DFT results

1. tetragonal CdSn2S3 (I4/mmm, No. 139): hybrid DFT (HSE06) calculated band gap 0.00 eV
2. tetragonal BaRhRuSn2 (P4/nmm, No. 129): SCAN calculated band gap 0.00 eV